Simulation summary

crystal	space group	system	theory	remark	result
step SiHN(C(CH3)(NCH(CH3)2))(CH(CH3)2)(ad) → MeC(NiPr)2(ad) + SiH(ad) at the Ni-terminated (100) face of δ-phase Ni2Si (axis convention b < a < c)	-	iPr-amd: N,N'-diisopropylacetamidinate	rev-vdW-DF2	not checked against measurements	reaction energy (each species adsorbed separately) 0.12 eV
adlayer of atomic I on Ru/Si-terminated CsCl-type RuSi(110)	-	supercell area of 0.97 nm²	rev-vdW-DF2	-	work function (4.1 per nm²) 4.88 eV; mean Bader charge per adsorbate (4.1 per nm²) -0.23 e; work function (5.1 per nm²) 5.14 eV; mean Bader charge per adsorbate (5.1 per nm²) -0.23 e; work function (6.2 per nm²) 5.26 eV; mean Bader charge per adsorbate (6.2 per nm²) -0.22 e
gaseous NF3	-	name: nitrogen trifluoride	CCSD(T)//ωB97X-D3(BJ)	-	vertical ionization energy 13.63 eV
2H-WS2 (P63/mmc) with 12.5% of the W atoms replaced by Ta (2.3×10²¹ cm⁻³)	-	ordered uncharged dopants in a bulk layered crystal, r2SCAN+rVV10-optimized lattice of the undoped material, spin-orbit effects ignored	LAK on r²SCAN+rVV10 geometries	the same calculation in HSE06 missed its lab check	calculated change in the band gap (undoped host with as many holes in jellium) 0.006 eV; optical effective mass (undoped host with as many holes in jellium) 0.857 m_e; unscreened plasma energy (undoped host with as many holes in jellium) 1.92 eV
reaction chain-C6* → CCCCC* + C* on Si-terminated tetragonal WSi2(112)	-	chain-C6: a chain of bare carbon atoms	rev-vdW-DF2	this method missed its lab check; the surface itself rearranges; only an estimate, as no saddle converged	activation barrier from the adsorbed reactant 1.85 eV
Cl-covered cubic TaN(100) at a coverage of 15.6 Cl atoms/nm², starting from the clean surface	-	removal of one surface atom as TaCl(g), 0.77 nm² supercell	r²SCAN+rVV10	not checked against measurements; a rebuilt layer, which a real surface needn't reach; an upper bound; r2SCAN+rVV10's magnetism here may be an artefact; the slab may be too thin; the starting surface has a lower form	removal energy (at the easiest site found, with any ligands taken from the surface) 8.01 eV
Si-doped wurtzite Al0.75Sc0.25N with Si on 6.25% of cation sites and charge-compensating vacancies on 2.08% of cation sites	-	(0001) film, εxx = εyy = +2%, single SQS cell (Al32Sc12Si3N48), single ferroelectric domain	r²SCAN+rVV10	-	clamped-ion piezoelectric constant e33 -0.36 C/m²; internal-strain part of the piezoelectric constant e33 3.21 C/m²; clamped-ion elastic constant C33 371 GPa
near-interface regular oxygen atom, a-Al2O3 on a-In3GaZn2O8	-	0.6 Å into the amorphous In3GaZn2O8 from interface 2, total charge +1, reaction: O-H → H on another O, sought towards the channel's middle	r2SCAN	one path at one site in one model; only H's modes are counted; not checked against measurements	zero-point correction to the forward barrier (with hydrogen) -0.133 eV; zero-point correction to the forward barrier (with deuterium) -0.094 eV; zero-point correction to the reverse barrier (with hydrogen) -0.141 eV; zero-point correction to the reverse barrier (with deuterium) -0.100 eV; zero-point correction to the reaction energy (with hydrogen) 0.009 eV; zero-point correction to the reaction energy (with deuterium) 0.006 eV
the reaction Ir(Me-amd)* + H* → Ir* + HMe-amd* on Si-terminated IrSi(011) (axes b < a < c)	-	HMe-amd: N,N'-dimethylacetamidine, Me-amd: N,N'-dimethylacetamidinate	RPBE//rev-vdW-DF2	this method puts whole depositions too far uphill	reaction energy (each species adsorbed separately) 0.36 eV
half-Heusler MgAuSn	-	after r2SCAN structural relaxation	HSE06 + Boltzmann transport with a constant mean free path	the same calculation in r2SCAN missed its lab check	apparent carrier density from the size of the mean Hall coefficient at 295 K 2.80 ×10²² cm⁻³; Hall mobility at 295 K per nm of mean free path 1.87 cm²/(V s)
N adsorbed on clean Mo(100), coverage 2.5 nm⁻²	-	0.79 nm² supercell	r²SCAN+rVV10	from a provisional projection; r2SCAN+rVV10's magnetism here may be an artefact	mean N-Mo ICOHP (added N bonded to 5 Mo) -3.30 eV; mean N-Mo bond order ICOBI (added N bonded to 5 Mo) 0.50
niobium cobalt silicide NbCoSi	No. 62	r²SCAN geometry, b < a < c setting	PBEsol	-	ballistic conductance per area (across the (001) plane) 0.157 ×10¹⁵ S/m²; ballistic conductance per area (across the (100) plane) 0.136 ×10¹⁵ S/m²; ballistic conductance per area (across the (010) plane) 0.186 ×10¹⁵ S/m²; ballistic conductance per area (across the (110) plane) 0.173 ×10¹⁵ S/m²; ballistic conductance per area (across the (101) plane) 0.146 ×10¹⁵ S/m²; ballistic conductance per area (across the (011) plane) 0.183 ×10¹⁵ S/m²